Simulation summary

LiCu2I3 (Imm2), gap: HSE06, wavelength: 589, thickness: 500 / PBE with spin-orbit coupling, by independent particles and with the shift to HSE06's gap / electronic permittivity by independent particles with spin-orbit coupling 4.64